Simulation summary

Calculations on C substituting for N in TiN (1 in 16) with PBEsol yield a density of states within about 0.4 eV of the Fermi level of 0.390 states/eV per atom.